Simulation summary

TASK gives O-vacancy defect near the interface between Al2O3 and Al0.25Ga0.75N(0001) (4.8 Å from the Ga-face Al0.25Ga0.75N (0001) interface (interface 1) into the amorphous Al2O3, bonded to 3 Al) (remark: one site in one model; the same calculation in HSE06 missed its lab check) a transition level above valence band of Al0.25Ga0.75N (+1/0) of 2.29 eV.